Simulation summary

At the r²SCANh level, CdZn2STeSe (#8) (remark: doubtful: it includes the strain energy of another functional's geometry) shows a formation energy referenced to the P3m1 phases of CdZn2STe2 and CdZn2SSe2 of 7.180 meV/atom.